Computed values

Calculations on Ra2EuB6O12 [R-3] with r2SCAN meta-GGA yield a plasma frequency of 0.33 eV, a rms Fermi velocity of 1.39 ×10⁵ m/s, a lowest plasma frequency of 0.31 eV, a highest plasma frequency of 0.38 eV, a resistivity times mean free path along best axis of 965 ×10⁻¹⁶ Ω m² and a spin polarisation of current of 61 %.